Simulation summary

According to DFT-HSE06, Cu substituting for Ga (Cu<sub>Ga</sub>) in hexagonal GaN (charge +1, spin 3/2, about C3v symmetry, nucleus: N with 1 Cu at 1.96 Å and 3 Ga at 1.97 to 1.98 Å, 1.96 Å from the atom with the most spin, mean of 3 alike) has a ¹⁴N principal hyperfine coupling constant (smallest in magnitude) of 3.55 MHz, a ¹⁴N A-tensor eigenvalue of intermediate magnitude of 3.91 MHz, a ¹⁴N hyperfine A-tensor eigenvalue with the largest absolute value of 20.5 MHz and a core-polarization contribution to the ¹⁴N isotropic hyperfine coupling constant of -7.42 MHz.

At the DFT-HSE06 level, a B vacancy (V<sub>B</sub>) in hexagonal BN (at the measured lattice, charge -2, spin 1/2, about Cs symmetry, nucleus: N with 2 B at 1.39 to 1.40 Å, with the most spin, mean of 2 alike) shows a ¹⁴N principal hyperfine coupling constant (smallest in magnitude) of 76.6 MHz, a ¹⁴N A-tensor eigenvalue of intermediate magnitude of 79.8 MHz, a ¹⁴N hyperfine A-tensor eigenvalue with the largest absolute value of 144 MHz and a core-polarization contribution to the ¹⁴N isotropic hyperfine coupling constant of -21.5 MHz.

At the DFT-HSE06 level, Zn substituting for Si (Zn<sub>Si</sub>) in β-Si<sub>3</sub>N<sub>4</sub> (charge -1, spin 1/2, about Cs symmetry, nucleus: N with 3 Si at 1.72 to 1.74 Å, 2.77 Å from the atom with the most spin, mean of 2 alike) shows a ¹⁴N principal hyperfine coupling constant (smallest in magnitude) of -0.24 MHz, a ¹⁴N A-tensor eigenvalue of intermediate magnitude of -0.25 MHz, a ¹⁴N hyperfine A-tensor eigenvalue with the largest absolute value of 3.47 MHz and a core-polarization contribution to the ¹⁴N isotropic hyperfine coupling constant of -1.03 MHz.